Computed values

We ran PET-MAD-S 1.6+D3(BJ) (machine-learned potential) on monoclinic HfZrI8 (space group #3) and found that its E_form is -1.35 eV/atom.
When SnPtS4 (space group P2/m) is calculated with r2SCAN+rVV10, the calculated Eg is 0.83 eV.
When Al4Se3S (space group P3m1) is calculated with HSE03, the calculated largest spacing between adjacent energy levels near the Fermi level is 1.742 eV and the calculated occupied-unoccupied gap is 1.742 eV.
When the (110) surface of L10 NiFe (space group P4/mmm) (7.0 Å film) is calculated with GGA-PBEsol, the electronic density of states near the Fermi level (within about 0.2 eV) is 1.027 states/eV per atom, the spin polarisation in the vicinity of the Fermi level is -71.14 % and the largest atomic spin magnetic moment is 2.891 Bohr magnetons.
When FeCo2Pt3 (space group C2/m) is calculated with WC, the electronic density of states near the Fermi level (within about 0.2 eV) is 1.109 states/eV per atom, the spin polarisation in the vicinity of the Fermi level is -65.51 % and the largest atomic spin magnetic moment is 3.119 Bohr magnetons.
When rhombohedral MgScAlO4 (11-20) (space group #160) (film thickness 8.1 Å) is calculated with SevenNet-l3i5 (machine-learned potential), the surface energy γ is 1.20 J/m^2.
We ran r²SCAN on a neutral missing gallium atom (V_Ga) in orthorhombic ScGaN2 (space group #59) (32-atom supercell) (remark: doubtful: the moment doesn't fit the electron count, so bands are partly filled on this k-mesh) and found that its total magnetization of the cell is 2.294 Bohr magnetons and its largest atomic spin magnetic moment is 0.268 Bohr magnetons.
We ran GGA-PBE on monoclinic GaAlO3 (100) (film thickness 5.8 Å) and found that its valence band maximum below the vacuum level is 6.79 eV.
We ran GGA-PBE on monoclinic TiGe2O6 (001) (space group #5) (film thickness 17.3 Å) and found that its calculated lowest direct band-gap energy E_dir is 3.717 eV.
We ran GGA-PBEsol on monoclinic LuTaO4 (001) (space group #13) (film thickness 7.9 Å) and found that its calculated Eg is 3.10 eV.
We ran r²SCAN on a neutral missing gallium atom (V_Ga) in Mo2GaC MAX phase (32-atom supercell) and found that its electronic density of states near the Fermi level (within about 0.4 eV) is 0.535 states/eV per atom.
When monoclinic CoPtSi2 (001) (space group #4) (film thickness 9.4 Å) is calculated with GGA-PBE, the calculated Eg is 0.00 eV.
We ran GGA-PBE on orthorhombic Ni3Sn2 (001) (space group #62) (film thickness 12.3 Å) and found that its electronic density of states near the Fermi level (within about 0.2 eV) is 0.669 states/eV per atom.
We ran Tersoff (force field) on cubic Si7Ge (space group #215) and found that its mean atomic volume is 20.3 Å3/atom.
We ran LDA on tetragonal LiAg3 (space group #139) and found that its electronic density of states near the Fermi level (within about 0.2 eV) is 0.282 states/eV per atom and its avg. Fermi velocity vF is 10.82 10⁵ m/s.
When a neutral Ni-on-Sb antisite in half-Heusler ScNiSb (space group F-43m) (24-atom cell) is calculated with r²SCAN, the mean outward NN displacement Δr around the defect is -0.012 angstrom and the maximum host-atom displacement is 0.050 angstrom.